DFT results

Crystal; Space group; System; Theory; Remark; Result
MgZnO2; #115; Cu_Mg, biaxial ε_∥ = +2% on (001), doping level 1/8; PBE; -; "a 3.350 angstrom; c 4.384 angstrom; avg. dopant–NN distance (4 neighbors) 2.011 angstrom; per-atom volume change ΔV/V_0 -0.491 %"
corundum-type Ti2O3; R-3c; (10-11) surface, 6.3 Å film; PBEsol; -; density of states within about 0.2 eV of the Fermi energy 0.422 states/eV per atom
Zn5S2Se2Te; #44; -; Stillinger-Weber (force field); -; lowest zone-centre optic mode frequency (negative when imaginary) 50.68 1/cm
HgZnTe2; #156; As_Te (next to 1 Hg and 3 Zn), on 1 of 18 sublattice sites; LDA; -; substitutional energy 0.86 eV
NiAs-type SnCu; -; neutral Va_Cu, 32-atom simulation cell, Cu-rich chemical potentials; r2SCAN; -; defect formation energy 0.52 eV
GaB5N5P; #156; neutral Va_B (site 2 of 5), calculated in a cell of 48 atoms; PBE; doubtful; density of states within about 0.4 eV of the Fermi energy 0.077 states/eV per atom
Sb4SeS5; #8; nanosheet, 2 layers thick; PBE0@PBE; -; theoretical bandgap 1.20 eV
(100) AuTlSe2 surface; #119; 5.5 Å thick film; PBEsol; doubtful: the cells may differ in a second way, such as a distortion that only some of them made, so their differences needn't come from the stated change; density of states within about 0.2 eV of the Fermi energy 0.718 states/eV per atom